Simulation summary

Crystal & Space group & System & Functional & Remark & Result \\
\hline
cubic RuSi & Pm-3m, no. 221 & Cl bound to the Si vacancy & DFT-r2SCAN & not checked against measurements; the small cell strains the interstitial, raising its energy & log10 of the vacancy concentration per host atom required to trap 50% of the Cl at 100 °C -66.7; log10 of the vacancy concentration per host atom required to trap 50% of the Cl at 400 °C -37.1; log10 of the vacancy concentration per host atom required to trap 50% of the Cl at 800 °C -23.4 \\
monoclinic ZrO$_2$ & - & substitutional As impurity at the O site (As$_\text{O}$), charge +2, spin 1/2, on the O site with 3 Zr at a mean 2.09 Å, about C1 symmetry, nucleus: Zr with 6 O at 2.05 to 2.21 Å and 1 As at 2.58 Å, 2.58 Å from the atom with the most spin & PBEsol on HSE06 geometries & this charge is never the stable one; the isotropic part is numerically unsure by about 3 MHz; the isotropic part lacks core polarization & isotropic component of the ⁹¹Zr hyperfine tensor -4.23 MHz \\
CHCHCHCCHO* → CCHCHCCHO* + H* on Ir(111) & - & - & optB88-vdW//rev-vdW-DF2 & not checked against measurements & ΔE$_{rxn}$ (species adsorbed separately) 0.08 eV \\
α-Ga$_2$O$_3$ & R-3c, no. 167 & H interstitial (H$_\text{i}$), charge +1, no free-carrier scattering, 1e20 defects/cm³ & r²SCAN + T-matrix and Boltzmann transport & this method missed its lab check on dopants that give free carriers; the defect's scattering is probably a little low & lattice thermal conductivity perpendicular to the c axis at 300 K 15.1 W/mK; lattice contribution to the thermal conductivity in the c direction at 300 K 15.8 W/mK \\